Formula	Space group	System	Theory	Remark	Result
Ba₃ZrHf₂O₉	P4/mmm	-	PBEsol	-	calculated band gap Eg 3.31 eV
LaSnAlTiO₆	F4̄3m	under uniaxial strain of -3.6% in the [001] direction, other dimensions fixed	PBE	-	effective mass of electrons 1.07 m0
HgZnS2	P63mc	-	LDA	-	average volume per atom 21.5 Å^3/atom
TiHfGe₂Si₂	C2	-	PBEsol	-	N(E) within ~0.2 eV of EF 0.340 states/eV per atom
ordered AuCl₀.₅Br₀.₅	Amm2	-	PBEsol	-	formation enthalpy 0.08 eV/atom
La₂YScO₆	Amm2	-	PBEsol	doubtful	hole eff. mass (directional harmonic avg.) 1.224 m0
NiTe	-	isolated sheet, biaxially strained in plane by +2.4%	PBE	-	work function 4.42 eV
LiLuCr₃O₈	P3m1	-	r²SCAN	-	highest spin moment of any atom 2.210 μB